DFT results

crystal	symmetry	method	remark	E_f [eV atom⁻¹]
vacancy-ordered double perovskite Rb2SeBr6	-	GGA-PBEsol	-	-1.10
ordered Hf0.75Zr0.25N	No. 12	LDA	-	-2.42
InAuO	No. 93	WC	doubtful: it includes the strain energy of another functional's geometry	-0.17
InGa2B3As2P4	No. 1	PET-MAD-S 1.6 (machine-learned potential)	-	-0.08